At the DFT-r2SCAN level, Sr2Ca2Be3(SO4)F12 (P-4m2, no. 115) shows a shear modulus G of 24 GPa and a modulus of elasticity of 65 GPa.

According to r²SCAN+D4, Ti2(OH)2C (R-3m, no. 166) has a shear modulus G of 71 GPa and a modulus of elasticity of 174 GPa.